Calculations on gamma-Nb4N3 (I4/mmm) (+1% biaxial strain in the (001) plane) with AM05 yield a density of states within about 0.2 eV of the Fermi level of 0.406 states/eV per atom.
With RPBE+D3, we obtain for a 2D sheet of Bi2Te2S (uniaxial strain of +3.6% parallel to the shortest primitive vector) a mean electron mass of 0.10 m_e.